{"compound": "NiBe₄O₅", "space_group": "Cmc2₁, No. 36", "method": "r2SCAN+U", "cell volume per atom [Å3/atom]": 7}
{"compound": "VGa₂O₄", "space_group": "Imma, No. 74", "method": "r2SCAN+U+rVV10", "net magnetic moment μ [μB/atom]": 0.0}
{"compound": "Pd₅Si₂F₂", "space_group": "P1, No. 1", "method": "DFT (r2SCAN)", "cell volume per atom [Å3/atom]": 16}
{"compound": "Ti₇K₇SbTe₁₃", "space_group": "R3, No. 146", "method": "DFT (r2SCAN)", "remark": "the magnetic order is undecided", "largest atomic magnetic moment [μ_B]": 0.96, "magnetic polarization J [T]": 0.08, "absolute DOS spin polarization at EF [%]": 100, "energy advantage of parallel spin alignment over the best alternative arrangement [meV per magnetic atom]": 0.0}